Simulation summary

LAK on r2SCAN geometries gives a Ga atom (bonded to 4 O; 3.70 Å from the defect) at an O vacancy holding one H (charge -1; as H on metal; the missing O was bonded to 3 Ga; nearest metals Ga at 1.6 Å, Ga at 1.7 Å, Ga at 2.2 Å, Zn at 3.3 Å and Ga at 3.5 Å) in amorphous Ga-Zn-O with Ga:Zn = 2:1 (remark: such values missed their lab check; a learned potential made the glass; metals trap two of the electrons) a quadrupole coupling C_Q of ⁷¹Ga of 19.8 MHz.